Computed values

rev-vdW-DF2 predicts that solid Bi(C3H5O)3 (C3H5O has SMILES C=CC[O-]) (molecules joined by long bonds, space group P-1, 8 formula units per primitive cell, an ordered model of a disordered crystal) has an average bismuth–oxygen bond length of 2.209 Å, a shortest intermolecular C···H distance of 2.52 Å, a min. intermol. O-O dist. of 2.56 Å, a shortest intermolecular O···H distance of 2.30 Å and a shortest intermolecular Bi···O distance of 2.45 Å.